Computed values

α-cristobalite SiO2(101) with 4.9 single silanols per nm², I atom (bonded to Ta; one of 5 alike) of intact adsorbed TaI5, coverage 0.61 per nm² / PBEsol ΔSCF on r2SCAN+rVV10 geometries (remark: not checked against measurements) / core-level I 3d5/2 binding-energy shift (relative to I bonded to Ta in gaseous TaI5, a mean over 5 such atoms): -0.72 eV